First-principles data

Q: What does r²SCAN on HSE06 geometries give for the Ni(i) defect in baddeleyite-type HfO2 (charge +3, spin 1/2, about C1 symmetry, nucleus: O with 1 Ni at 1.83 Å and 3 Hf at 2.18 to 2.22 Å, 1.83 Å from the atom with the most spin, the lower in isotropic coupling's size of 2 such)?
A: The ¹⁷O nuclear quadrupole coupling e²Qq/h is -6.01 MHz and the spin-up minus spin-down electron count in the atom's Voronoi cell is -0.013 electrons.

Q: What does r²SCAN on HSE06 geometries give for the F(O)–F(i) complex in alpha-quartz SiO2 (P3_221, no. 154) (charge -1, spin 1/2, about C1 symmetry, nucleus: O with 2 Si at 1.60 to 1.69 Å, 3.41 Å from the atom with the most spin) (remark: this charge is never the stable one)?
A: The ¹⁷O nuclear quadrupole coupling e²Qq/h is -5.46 MHz and the spin-up minus spin-down electron count in the atom's Voronoi cell is 0.023 electrons.

Task: estimate the r²SCAN on HSE06 geometries result for Sb on Al's site in alpha-Al2O3 (R-3c) (charge -1, spin 1/2, about C3 symmetry, nucleus: O with 3 Al at 1.81 to 1.92 Å and 1 Sb at 2.08 Å, 2.08 Å from the atom with the most spin, mean of 3 alike).
Answer: ¹⁷O nuclear quadrupole coupling e²Qq/h -2.08 MHz and spin-up minus spin-down electron count in the atom's Voronoi cell 0.026 electrons